Relaxed structures from a DFT study of Ge on Sb's site at the Sb core of the 90° Shockley partial in GaSb (F-43m)

They can include metastable forms and reference structures, such as a clean host or a free molecule. Learned potentials proposed many of the starting structures, and made any amorphous part.

The defect in the dipole's cell (Ga288GeSb287, charge -1), relaxed in r2SCAN:
576
Lattice="21.2393 -21.3152 0.0118 23.7565 21.3152 -0.032 0 0 17.3492" pbc="T T T"
Sb 22.119 -18.209 0.012
Ga 24.595 -17.31 0.011
Sb 24.488 -14.653 0.008
Sb 16.973 -14.637 0.01
Ga 19.483 -13.748 0.013
Ga 26.955 -13.719 0.002
Sb 11.876 -11.096 0.019
Sb 19.443 -11.086 0.009
Sb 26.922 -11.077 -0.001
Ga 21.954 -10.204 0.006
Sb 29.429 -7.564 -0.005
Sb 21.985 -7.543 0.007
Ga 24.493 -6.652 0.002
Ga 31.922 -6.704 0.016
Ga 9.296 -6.623 0.017
Ga 16.981 -6.644 0
Sb 31.968 -4.053 0.016
Sb 9.209 -3.958 0.018
Sb 24.611 -3.991 0.002
Ga 4.145 -3.107 0.016
Ga 19.656 -3.103 0
Ga 27.121 -3.091 -0.007
Sb 20.011 -0.456 0.001
Ga 1.227 0.446 0.034
Sb 22.853 3.11 -0.005
Sb 38.351 3.061 0.005
Sb 15.518 3.234 -0.002
Ga 25.378 4.02 -0.005
Ga 40.847 4.017 -0.01
Ga 17.996 4.058 0
Sb 33.094 6.605 0.022
Sb 18.071 6.689 0.003
Sb 25.496 6.674 -0.006
Ga 28.019 7.549 0.001
Ga 35.624 7.524 -0.006
Ga 20.558 7.565 -0.01
Sb 20.581 10.211 -0.002
Sb 28.057 10.212 -0.006
Ga 15.62 11.041 0.02
Ga 30.573 11.094 0.011
Sb 23.024 13.756 -0.014
Sb 30.55 13.764 -0.007
Ga 18.063 14.566 -0.018
Ga 25.517 14.647 -0.019
Sb 25.407 17.307 -0.021
Ga 20.409 18.172 -0.021
Sb 3.769 -0.45 0.099
Ga 8.598 0.427 0.077
Ga 33.071 3.912 0.068
Sb 15.589 13.678 0.066
Ga 34.469 -3.265 0.188
Ga 14.949 0.675 0.341
Sb 34.986 -0.685 0.695
Ga 12.659 0.661 1.338
Sb 37.625 -0.659 1.919
Sb 13.226 -3.86 2.002
Sb 11.878 3.153 2.022
Sb 30.631 -11.1 2.143
Ga 13.169 -6.549 2.094
Ga 15.857 -3.044 2.142
Sb 31.103 -0.497 2.122
Ga 26.279 0.468 2.093
Ga 42.512 0.467 2.139
Ga 7.03 4.053 2.121
Ga 14.288 4.146 2.132
Ga 9.418 7.588 2.095
Ga 24.123 18.187 2.148
Sb 18.388 -18.195 2.179
Ga 20.878 -17.294 2.182
Sb 20.752 -14.641 2.177
Sb 28.19 -14.623 2.152
Ga 15.656 -13.794 2.18
Ga 23.245 -13.755 2.173
Sb 15.648 -11.105 2.171
Sb 23.202 -11.099 2.17
Ga 33.134 -10.291 2.159
Ga 10.617 -10.164 2.193
Ga 18.173 -10.206 2.181
Ga 25.692 -10.202 2.171
Sb 33.118 -7.664 2.165
Sb 10.631 -7.465 2.18
Sb 18.211 -7.533 2.187
Sb 25.716 -7.55 2.169
Ga 20.74 -6.655 2.178
Ga 28.21 -6.67 2.161
Sb 5.452 -3.972 2.195
Sb 20.866 -3.992 2.184
Sb 28.303 -4.013 2.162
Ga 38.009 -3.275 2.168
Ga 30.799 -3.155 2.187
Ga 23.393 -3.088 2.168
Ga 7.959 -3.024 2.231
Sb 16.413 -0.429 2.243
Sb 23.728 -0.439 2.151
Ga 5.081 0.455 2.25
Ga 18.905 0.451 2.202
Sb 4.594 3.099 2.169
Sb 19.149 3.105 2.172
Sb 26.634 3.112 2.152
Ga 36.934 3.859 2.167
Ga 21.646 4.007 2.169
Ga 29.206 3.971 2.16
Sb 29.293 6.644 2.162
Sb 36.883 6.569 2.156
Sb 21.764 6.661 2.166
Sb 14.355 6.756 2.168
Ga 31.837 7.505 2.205
Ga 16.852 7.559 2.174
Ga 24.264 7.565 2.166
Sb 16.862 10.191 2.188
Sb 24.301 10.223 2.165
Sb 31.864 10.2 2.178
Ga 19.341 11.081 2.17
Ga 26.807 11.11 2.165
Sb 19.296 13.729 2.169
Sb 26.784 13.775 2.161
Ga 21.772 14.627 2.16
Ga 29.29 14.677 2.167
Sb 21.654 17.281 2.15
Sb 23.773 20.848 2.159
Ga 35.595 -6.821 2.276
Sb 34.287 3.01 2.291
Sb 35.564 -4.189 2.376
Sb 7.673 -0.36 2.415
Ga 33.549 0.443 2.61
Sb 12.668 -0.38 3.87
Ga 12.076 -2.975 4.226
Sb 41.229 -0.471 4.246
Ga 38.656 0.448 4.202
Ga 29.872 0.451 4.243
Ga 10.673 4.105 4.221
Sb 10.658 6.734 4.249
Sb 22.128 -18.205 4.349
Sb 16.97 -14.651 4.342
Sb 24.481 -14.656 4.343
Ga 19.482 -13.76 4.343
Ga 26.96 -13.767 4.336
Sb 19.446 -11.099 4.342
Sb 26.908 -11.121 4.334
Ga 29.391 -10.253 4.318
Ga 14.388 -10.158 4.33
Ga 21.956 -10.214 4.339
Sb 21.989 -7.554 4.339
Sb 29.383 -7.62 4.329
Sb 14.408 -7.464 4.303
Ga 31.884 -6.851 4.333
Ga 24.492 -6.654 4.336
Sb 31.883 -4.234 4.33
Sb 24.609 -3.997 4.332
Ga 19.621 -3.081 4.349
Ga 27.114 -3.101 4.328
Sb 27.382 -0.446 4.306
Ga 1.246 0.456 4.328
Sb 15.437 3.1 4.276
Sb 22.868 3.111 4.335
Sb 38.319 3.093 4.32
Sb 8.205 3.226 4.324
Ga 17.924 3.986 4.335
Ga 25.395 4.016 4.325
Ga 40.843 4.003 4.307
Sb 18.04 6.639 4.342
Sb 25.512 6.677 4.332
Ga 20.531 7.532 4.34
Ga 35.625 7.508 4.336
Ga 13.131 7.598 4.335
Ga 28.036 7.563 4.327
Sb 13.126 10.22 4.341
Sb 20.567 10.184 4.337
Sb 28.082 10.236 4.331
Ga 30.604 11.14 4.338
Sb 23.012 13.741 4.334
Sb 30.615 13.83 4.33
Ga 25.503 14.632 4.333
Sb 25.384 17.29 4.32
Ga 20.416 18.19 4.318
Ga 24.603 -17.305 4.351
Sb 11.876 -11.106 4.356
Ga 16.955 -6.606 4.353
Ga 9.381 -6.502 4.358
Sb 39.221 -4.077 4.363
Sb 17.046 -3.933 4.363
Sb 9.41 -3.79 4.36
Ga 4.111 -3.122 4.352
Sb 3.755 -0.461 4.352
Sb 19.991 -0.435 4.423
Ga 15.153 0.43 4.391
Ga 22.541 0.462 4.36
Sb 30.432 3.066 4.359
Sb 33.089 6.594 4.407
Ga 15.631 11.027 4.37
Ga 23.057 11.083 4.353
Sb 15.61 13.654 4.408
Ga 18.063 14.589 4.351
Ga 34.294 -3.291 4.541
Ga 33.054 3.898 4.467
Ga 8.788 0.658 4.69
Sb 33.803 -0.697 5.066
Ga 11.07 0.649 5.693
Sb 31.152 -0.669 6.262
Sb 37.667 -0.507 6.434
Ga 42.492 0.453 6.42
Sb 11.819 3.138 6.369
Ga 9.429 7.572 6.439
Sb 18.36 -18.206 6.513
Ga 20.858 -17.308 6.516
Sb 20.74 -14.651 6.517
Sb 28.189 -14.614 6.52
Ga 23.236 -13.767 6.514
Ga 15.703 -13.742 6.51
Sb 15.673 -11.071 6.494
Sb 23.19 -11.11 6.512
Sb 30.634 -11.105 6.484
Ga 33.122 -10.255 6.52
Ga 10.611 -10.17 6.525
Ga 18.195 -10.195 6.508
Ga 25.681 -10.219 6.501
Sb 25.698 -7.569 6.506
Sb 33.113 -7.628 6.529
Sb 10.629 -7.473 6.524
Sb 18.23 -7.532 6.503
Ga 20.754 -6.654 6.506
Ga 28.192 -6.709 6.5
Ga 13.164 -6.554 6.493
Sb 28.254 -4.065 6.503
Sb 5.424 -4.009 6.51
Sb 20.88 -3.996 6.502
Sb 13.214 -3.862 6.482
Ga 30.745 -3.271 6.479
Ga 37.967 -3.174 6.511
Ga 7.917 -3.054 6.507
Ga 23.406 -3.093 6.503
Sb 23.753 -0.446 6.517
Ga 26.259 0.492 6.497
Sb 4.594 3.112 6.51
Sb 19.128 3.096 6.508
Sb 26.611 3.136 6.511
Ga 14.305 4.003 6.462
Ga 21.638 4.001 6.501
Ga 29.164 4.013 6.497
Ga 37.04 3.989 6.526
Ga 7.041 4.065 6.52
Sb 14.333 6.652 6.483
Sb 21.763 6.658 6.511
Sb 29.274 6.674 6.51
Sb 36.949 6.658 6.503
Ga 16.821 7.524 6.513
Ga 31.81 7.546 6.541
Ga 24.271 7.56 6.508
Sb 16.858 10.165 6.537
Sb 24.286 10.216 6.54
Sb 31.846 10.226 6.522
Ga 19.349 11.049 6.521
Ga 26.796 11.079 6.508
Sb 19.307 13.696 6.503
Sb 26.767 13.747 6.502
Ga 21.777 14.621 6.515
Ga 29.268 14.645 6.494
Sb 21.66 17.285 6.493
Ga 24.128 18.2 6.49
Sb 23.799 20.864 6.464
Ga 35.602 -6.807 6.581
Sb 35.57 -4.176 6.648
Ga 15.809 -3.003 6.555
Sb 7.333 -0.437 6.612
Ga 4.853 0.449 6.558
Ga 18.677 0.457 6.582
Sb 34.52 3.062 6.636
Sb 16.073 -0.344 6.738
Ga 35.24 0.489 6.944
Sb 11.069 -0.413 8.202
Ga 30.136 0.455 8.544
Sb 14.442 -7.515 8.64
Ga 11.706 -3.007 8.552
Sb 27.55 -0.45 8.596
Sb 41.386 -0.471 8.626
Ga 38.904 0.434 8.554
Sb 30.469 3.097 8.637
Ga 10.685 4.084 8.557
Sb 10.648 6.712 8.606
Ga 13.133 7.553 8.648
Sb 22.119 -18.208 8.687
Ga 24.595 -17.31 8.686
Sb 24.488 -14.652 8.682
Sb 16.973 -14.637 8.685
Ga 19.484 -13.748 8.687
Ga 26.955 -13.719 8.676
Sb 11.876 -11.096 8.696
Sb 19.444 -11.085 8.684
Sb 26.921 -11.077 8.674
Ga 14.4 -10.193 8.668
Ga 21.954 -10.203 8.681
Ga 29.414 -10.21 8.653
Sb 29.429 -7.564 8.669
Sb 21.985 -7.543 8.682
Ga 24.493 -6.652 8.677
Ga 31.921 -6.705 8.691
Ga 9.292 -6.625 8.692
Ga 16.981 -6.643 8.675
Sb 31.968 -4.053 8.69
Sb 39.212 -4.108 8.655
Sb 9.207 -3.96 8.694
Sb 17.105 -3.982 8.669
Sb 24.611 -3.991 8.677
Ga 4.142 -3.109 8.694
Ga 19.655 -3.101 8.675
Ga 27.122 -3.092 8.669
Sb 20.012 -0.455 8.677
Ga 1.226 0.447 8.71
Ga 22.524 0.469 8.66
Sb 8.267 3.105 8.658
Sb 22.855 3.114 8.675
Sb 38.35 3.062 8.68
Sb 15.519 3.234 8.674
Ga 33.07 3.913 8.743
Ga 25.373 4.044 8.678
Ga 40.846 4.018 8.664
Ga 17.997 4.06 8.677
Sb 33.092 6.606 8.699
Sb 18.074 6.69 8.681
Sb 25.478 6.698 8.706
Ga 35.622 7.523 8.669
Ga 20.557 7.576 8.688
Ga 28.002 7.561 8.673
Sb 13.13 10.18 8.657
Sb 20.62 10.219 8.685
Sb 28.028 10.22 8.706
Ga 15.616 11.04 8.701
Ga 30.548 11.09 8.693
Sb 15.59 13.678 8.742
Sb 23.029 13.716 8.675
Sb 30.546 13.761 8.673
Ga 18.065 14.565 8.665
Ga 25.505 14.644 8.678
Sb 25.406 17.304 8.657
Ga 20.408 18.176 8.66
Sb 3.768 -0.451 8.773
Ga 8.596 0.425 8.753
Ga 23.153 11.042 8.826
Ga 34.469 -3.264 8.863
Ga 14.948 0.676 9.016
Sb 34.986 -0.684 9.369
Ga 12.659 0.66 10.012
Sb 37.625 -0.659 10.594
Sb 13.226 -3.86 10.677
Sb 11.878 3.151 10.696
Sb 28.19 -14.624 10.827
Ga 23.246 -13.755 10.848
Sb 15.649 -11.105 10.846
Sb 23.202 -11.099 10.845
Sb 30.629 -11.1 10.818
Ga 33.13 -10.291 10.833
Ga 25.692 -10.202 10.846
Sb 33.117 -7.664 10.839
Sb 25.716 -7.55 10.844
Ga 28.211 -6.672 10.836
Ga 13.168 -6.549 10.769
Sb 28.304 -4.015 10.837
Ga 38.009 -3.274 10.842
Ga 23.393 -3.087 10.842
Ga 15.857 -3.041 10.816
Sb 31.103 -0.497 10.796
Sb 23.728 -0.437 10.826
Ga 26.279 0.473 10.768
Ga 42.512 0.47 10.814
Sb 4.593 3.099 10.844
Sb 19.158 3.113 10.847
Sb 26.632 3.117 10.827
Ga 36.933 3.86 10.842
Ga 21.653 4.033 10.844
Ga 29.202 3.98 10.835
Ga 7.029 4.052 10.795
Ga 14.287 4.146 10.807
Sb 36.883 6.57 10.831
Sb 21.804 6.684 10.841
Sb 29.281 6.652 10.836
Sb 14.354 6.756 10.842
Ga 9.418 7.588 10.77
Ga 16.85 7.56 10.849
Ga 24.262 7.763 10.841
Ge 24.303 10.222 10.84
Ga 26.622 11.048 10.84
Ga 19.349 11.069 10.845
Sb 19.305 13.722 10.844
Sb 26.772 13.732 10.835
Ga 21.785 14.624 10.835
Ga 29.267 14.662 10.842
Sb 21.654 17.279 10.825
Ga 24.12 18.19 10.822
Sb 23.772 20.85 10.834
Sb 18.387 -18.193 10.853
Ga 20.878 -17.293 10.857
Sb 20.752 -14.64 10.851
Ga 15.655 -13.794 10.854
Ga 10.611 -10.165 10.868
Ga 18.174 -10.206 10.855
Sb 10.629 -7.466 10.855
Sb 18.211 -7.532 10.861
Ga 20.74 -6.654 10.852
Sb 5.447 -3.982 10.87
Sb 20.866 -3.991 10.858
Ga 30.799 -3.155 10.861
Ga 7.952 -3.029 10.906
Sb 16.415 -0.427 10.917
Ga 5.079 0.454 10.924
Ga 18.907 0.458 10.877
Ga 31.826 7.506 10.88
Sb 16.864 10.191 10.863
Sb 31.857 10.201 10.853
Ga 35.594 -6.82 10.95
Sb 34.286 3.011 10.966
Sb 35.564 -4.188 11.05
Sb 7.67 -0.363 11.089
Ga 33.55 0.444 11.285
Sb 12.669 -0.381 12.545
Ga 23.14 11.027 12.849
Ga 12.074 -2.976 12.9
Sb 41.228 -0.468 12.919
Ga 38.655 0.45 12.876
Ga 29.872 0.452 12.916
Ga 10.672 4.105 12.895
Sb 10.656 6.734 12.924
Sb 22.127 -18.204 13.024
Ga 24.603 -17.305 13.025
Sb 16.97 -14.651 13.017
Sb 24.481 -14.656 13.017
Ga 19.482 -13.76 13.018
Ga 26.96 -13.767 13.01
Sb 11.877 -11.107 13.028
Sb 19.447 -11.099 13.016
Sb 26.908 -11.121 13.01
Ga 29.391 -10.253 12.993
Ga 14.389 -10.158 13.004
Ga 21.956 -10.213 13.014
Sb 21.989 -7.554 13.013
Sb 29.383 -7.621 13.004
Sb 14.408 -7.464 12.977
Ga 31.884 -6.852 13.007
Ga 24.492 -6.654 13.01
Ga 16.955 -6.605 13.027
Ga 9.376 -6.503 13.032
Sb 31.883 -4.234 13.005
Sb 39.221 -4.078 13.036
Sb 24.61 -3.997 13.005
Sb 17.046 -3.933 13.037
Sb 9.408 -3.792 13.033
Ga 4.108 -3.123 13.024
Ga 19.621 -3.079 13.023
Ga 27.114 -3.102 13.002
Sb 3.754 -0.461 13.026
Sb 27.383 -0.448 12.977
Ga 1.246 0.457 13.002
Ga 22.541 0.467 13.033
Sb 15.438 3.101 12.95
Sb 22.869 3.115 13.005
Sb 30.431 3.068 13.03
Sb 38.319 3.095 12.994
Sb 8.205 3.225 12.998
Ga 17.924 3.989 13.007
Ga 25.39 4.04 12.992
Ga 40.842 4.004 12.982
Sb 18.043 6.64 13.014
Sb 25.494 6.701 12.969
Ga 20.531 7.544 12.991
Ga 35.623 7.508 13.01
Ga 13.129 7.597 13.009
Ga 28.019 7.576 13.004
Sb 13.123 10.22 13.015
Sb 20.607 10.191 12.998
Sb 28.053 10.245 12.969
Ga 15.627 11.026 13.039
Ga 30.578 11.137 13.005
Sb 23.017 13.702 12.994
Sb 30.611 13.827 13
Ga 18.065 14.587 13.016
Ga 25.491 14.629 12.985
Sb 25.383 17.288 12.992
Ga 20.415 18.194 12.987
Sb 19.991 -0.434 13.097
Ga 15.153 0.43 13.065
Ga 33.053 3.899 13.141
Sb 33.086 6.595 13.079
Sb 15.61 13.654 13.081
Ga 34.294 -3.291 13.216
Ga 8.787 0.656 13.363
Sb 33.803 -0.697 13.74
Ga 11.07 0.649 14.366
Sb 31.152 -0.669 14.936
Sb 11.819 3.138 15.043
Sb 37.666 -0.508 15.108
Ga 42.492 0.453 15.094
Ga 14.305 4.003 15.135
Ga 9.429 7.572 15.113
Sb 24.286 10.217 15.132
Sb 23.799 20.865 15.137
Sb 18.36 -18.206 15.188
Ga 20.858 -17.308 15.191
Sb 20.74 -14.651 15.192
Sb 28.188 -14.614 15.195
Ga 23.236 -13.767 15.189
Ga 15.703 -13.742 15.185
Sb 15.673 -11.071 15.168
Sb 23.19 -11.11 15.187
Sb 30.633 -11.105 15.16
Ga 33.122 -10.255 15.195
Ga 10.611 -10.17 15.195
Ga 18.195 -10.195 15.182
Ga 25.681 -10.219 15.176
Sb 25.698 -7.569 15.18
Sb 33.113 -7.628 15.204
Sb 10.628 -7.473 15.196
Sb 18.23 -7.532 15.177
Ga 20.754 -6.654 15.18
Ga 28.192 -6.709 15.175
Ga 13.163 -6.554 15.167
Sb 28.254 -4.065 15.177
Sb 5.424 -4.009 15.182
Sb 20.879 -3.996 15.176
Sb 13.214 -3.862 15.156
Ga 30.745 -3.271 15.153
Ga 37.967 -3.174 15.183
Ga 7.917 -3.054 15.181
Ga 23.406 -3.093 15.176
Ga 15.809 -3.003 15.229
Sb 23.753 -0.445 15.189
Ga 4.853 0.449 15.232
Ga 26.259 0.492 15.165
Sb 4.594 3.112 15.184
Sb 19.127 3.096 15.18
Sb 26.612 3.135 15.17
Ga 21.638 4.001 15.17
Ga 29.164 4.013 15.17
Ga 37.04 3.989 15.202
Ga 7.041 4.065 15.194
Sb 14.333 6.653 15.157
Sb 21.763 6.658 15.166
Sb 29.274 6.674 15.175
Sb 36.949 6.657 15.176
Ga 16.821 7.524 15.181
Ga 31.81 7.546 15.215
Ga 24.271 7.56 15.159
Sb 16.858 10.165 15.201
Sb 31.847 10.226 15.183
Ga 19.35 11.049 15.158
Ga 26.796 11.079 15.16
Sb 19.307 13.696 15.172
Sb 26.768 13.747 15.158
Ga 21.777 14.621 15.152
Ga 29.269 14.645 15.162
Sb 21.66 17.285 15.158
Ga 24.128 18.2 15.159
Ga 35.602 -6.807 15.253
Sb 35.57 -4.176 15.323
Sb 7.333 -0.437 15.287
Ga 18.677 0.457 15.256
Sb 34.52 3.061 15.31
Sb 16.073 -0.344 15.412
Ga 35.24 0.489 15.62
Sb 11.07 -0.412 16.876
Ga 11.707 -3.006 17.226
Ga 38.905 0.432 17.228
Ga 30.137 0.453 17.218
Ga 10.686 4.085 17.231
Ga 14.4 -10.193 17.342
Ga 29.415 -10.21 17.329
Sb 14.442 -7.515 17.313
Sb 39.211 -4.107 17.328
Sb 17.104 -3.983 17.343
Sb 41.387 -0.474 17.3
Sb 27.549 -0.449 17.268
Ga 22.524 0.465 17.333
Sb 8.268 3.106 17.333
Sb 30.47 3.095 17.309
Sb 10.649 6.712 17.281
Ga 13.135 7.553 17.321
Sb 13.133 10.18 17.33
Ga 23.073 11.099 17.322
